At the r²SCAN level, ZrNbWPd (space group No. 71) (ε_[010] = +1%, uniaxial) shows a maximum first-shell Pd–neighbour separation r_max of 3.397 angstrom and a ⟨ε⊥⟩ of -0.326 %.
According to r²SCAN, Ca₂PdNiZn (space group No. 44) (-1.5% equibiaxial strain in (001)) has a maximum first-shell Pd–neighbour separation r_max of 2.983 angstrom and an out-of-plane strain ε⊥ for the (001) orientation of 1.461 %.
According to HSE, KRb₃Pd₂H₄ (space group No. 38) (ε_[010] = -2.4%, uniaxial) has a maximum first-shell Pd–neighbour separation r_max of 1.711 angstrom and a ⟨ε⊥⟩ of 0.492 %.
At the r²SCAN level, WPd₂ (space group No. 71) (+2% equibiaxial strain in (001)) shows a maximum first-shell Pd–neighbour separation r_max of 2.807 angstrom and an out-of-plane strain ε⊥ for the (001) orientation of -1.317 %.